DFT results

Calculations on Zr8Cr (I4/mmm) with vdW-DF-C09 yield a DOS within ~0.2 eV of E_F of 1.534 states/eV per atom.
With HSE, we obtain for Cu3SbTe4 (C2/m) a DOS within ~0.2 eV of E_F of 0.327 states/eV per atom.
With GGA-PBEsol, we obtain for SrAuAs (P-6m2) a DOS within ~0.2 eV of E_F of 0.254 states/eV per atom, a mean magnitude of the group velocity on the Fermi surface of 3.868 10⁵ m/s, a G_H of 31.72 GPa, a Hill Young's modulus E_H of 81.70 GPa, a stiffness matrix element C11 of 140.7 GPa and a stiffness matrix element C12 of 72.17 GPa.
Calculations on InAl2NSb2 (Cm) with OFR2 yield a DOS within ~0.2 eV of E_F of 0.243 states/eV per atom.
Calculations on HfPd4Sn3 (R-3m) with PBEsol+SOC yield a DOS within ~0.2 eV of E_F of 0.445 states/eV per atom.
With HSE, we obtain for D03-ordered triiron aluminide (remark: doubtful: the cells may be in different spin or electronic states, so their differences needn't come from the stated change) a DOS within ~0.2 eV of E_F of 0.531 states/eV per atom, a spin polarisation near the Fermi level of -57.19 % and a largest local magnetic moment (spin contribution) of 3.114 Bohr magnetons. In the lab, it shows an ordered moment of 2.14 μB (ordered bcc, for Fe, Fe site with eight Fe neighbours).
With PBEsol+SOC, we obtain for Ag6ZnGa (P-6m2) (at p = 6 GPa) (remark: doubtful: the k-mesh, or the interpolation on it, may be too coarse) a DOS within ~0.2 eV of E_F of 0.280 states/eV per atom.
Calculations on Zr5NbSi4 (P4/m) with r²SCAN yield a DOS within ~0.2 eV of E_F of 0.596 states/eV per atom.
Calculations on Nb6Mg3Ag (Amm2) (in the Nb6AgHg3 lattice) with r2SCAN+SOC yield a DOS within ~0.2 eV of E_F of 0.712 states/eV per atom.
With HSE, we obtain for SRO (SrRuO3) (P6_3mc) a DOS within ~0.2 eV of E_F of 0.448 states/eV per atom.
Calculations on TaNbS4 (P2/m) with r2SCAN+rVV10 yield a DOS within ~0.2 eV of E_F of 0.536 states/eV per atom.
With GGA-PBEsol, we obtain for Y2PbSi (Amm2) (in the Y2SiGe lattice) a DOS within ~0.2 eV of E_F of 0.451 states/eV per atom, a mean magnitude of the group velocity on the Fermi surface of 4.858 10⁵ m/s, a G_H of 61.81 GPa, a Hill Young's modulus E_H of 160.4 GPa, a ν (Hill average) of 0.298 and an aggregate compressional wave velocity V_P of 5.188 km/s.
Calculations on FeCoIn (P3m1) with TASK yield a DOS within ~0.2 eV of E_F of 0.782 states/eV per atom, a spin polarisation near the Fermi level of -64.30 % and a largest local magnetic moment (spin contribution) of 3.067 Bohr magnetons.
Calculations on Ni3Fe (I4/mmm) with r²SCAN (remark: doubtful: the average over energy may be far from the value at the Fermi level itself, and can even change the other way) yield a DOS within ~0.2 eV of E_F of 0.860 states/eV per atom.
Calculations on Sc2FeTl4Sn2 (I4/mmm) with PBEsol+SOC yield a DOS within ~0.2 eV of E_F of 0.729 states/eV per atom, a largest local magnetic moment (spin contribution) of 1.388 Bohr magnetons and a max. abs. orbital moment on a single atom of 0.143 Bohr magnetons.
With WC, we obtain for Rh2Pd3 (R-3m) (at p = 4 GPa) a DOS within ~0.2 eV of E_F of 1.729 states/eV per atom.
Calculations on BaCaTa2O6 (P4/mmm) (in the BaSrTa2O6 lattice) with r²SCAN yield a DOS within ~0.2 eV of E_F of 0.246 states/eV per atom.
Calculations on face-centered cubic titanium with WC yield a DOS within ~0.2 eV of E_F of 1.658 states/eV per atom and a mean magnitude of the group velocity on the Fermi surface of 3.550 10⁵ m/s.
Calculations on Sr2Zn3Ga4Si (P-4m2) (under biaxial strain of +1.6% in the (001) plane) with r²SCAN (remark: doubtful) yield a DOS within ~0.2 eV of E_F of 0.257 states/eV per atom and a strain energy of 3.006 meV per atom.
Calculations on NbCo2B4 (Immm) with r²SCAN yield a DOS within ~0.2 eV of E_F of 0.258 states/eV per atom, a G_H of 210.1 GPa, a Hill Young's modulus E_H of 512.3 GPa, a ν (Hill average) of 0.219, an aggregate compressional wave velocity V_P of 9.012 km/s and a S-wave velocity of the polycrystalline material of 5.406 km/s.
With r2SCAN+D3(BJ), we obtain for Mg2In2O3Te2 (P-3m1) (remark: doubtful) a DOS within ~0.2 eV of E_F of 0.252 states/eV per atom.
With GGA-PBEsol, we obtain for Y6CoBiSb (P-6) (+3% biaxial strain in the (10-10) plane) (remark: doubtful: the average over energy may be far from the value at the Fermi level itself, and can even change the other way) a DOS within ~0.2 eV of E_F of 1.284 states/eV per atom.
With WC, we obtain for NbNi2 (Fd-3m) (-1.6% biaxial strain in the (001) plane) a DOS within ~0.2 eV of E_F of 1.652 states/eV per atom.
With MS0, we obtain for UFe4Si4 (I4/m) (+3.6% biaxial strain in the (001) plane) (remark: not the ground state) a DOS within ~0.2 eV of E_F of 0.631 states/eV per atom, a spin polarisation near the Fermi level of 48.73 % and a largest local magnetic moment (spin contribution) of 2.269 Bohr magnetons.